ordered Mg0.75Cd0.25O (space group P-6m2) by BEEF-vdW → elastic Debye temperature 460.7 K
Pt2AlGe (platinum aluminum germanide) (space group Pmc21) by PET-OMAD-S (machine-learned potential) → elastic Debye temperature 276.0 K
Al1 As5 B1 Ga3 (space group Imm2) by PET-OMAD-S (machine-learned potential) → elastic Debye temperature 357.5 K
F8 K1 P2 Rb1 (space group C2) by PBEsol → elastic Debye temperature 168.9 K
KRhTe2 (potassium rhodium telluride) (space group P-3m1) by PBEsol → elastic Debye temperature 226.2 K
Zn2HfTiN4 (zinc hafnium titanium nitride) (space group P2/m) by PBEsol → elastic Debye temperature 427.9 K
Cd2Mg3ZnS6 (cadmium magnesium zinc sulfide) (space group Cm) by SevenNet-0 (machine-learned potential) → elastic Debye temperature 289.6 K
ordered ZnSe0.75Te0.25 (space group R3m) by LDA → elastic Debye temperature 268.4 K
In2GaAlSb4 (indium gallium aluminum antimonide) (space group P3m1) by PBEsol → elastic Debye temperature 221.6 K
MgHg2ZnS4 (magnesium mercury zinc sulfide) (space group R3m) by HISS → elastic Debye temperature 234.8 K
Ba4MgS5 (space group R-3m) by PBEsol → elastic Debye temperature 247.8 K
Zr-Hf-Ru compound ZrHf2Ru (space group P4mm) by HSE06 → elastic Debye temperature 307.9 K
Li2RaPbSe4 (lithium radium lead selenide) (space group I-42m) by PBEsol → elastic Debye temperature 179.3 K
orthorhombic FeTe2, at a pressure of 4.5 GPa by PBEsol → elastic Debye temperature 388.9 K
BaMgBiH (barium magnesium bismuth hydride) (space group P4/nmm) by PBEsol → elastic Debye temperature 220.2 K
Al5 As4 N1 (space group Imm2) by PBEsol → elastic Debye temperature 417.9 K